Calculated properties

MACE-MPA-0 (machine-learned potential) predicts that HfIr$_{2}$B$_{2}$ [I4/mmm] (fixed HfCo$_{2}$B$_{2}$ cell) has a lowest Γ-point phonon frequency excluding acoustic modes (imaginary reported as negative) of 132.6 cm^-1.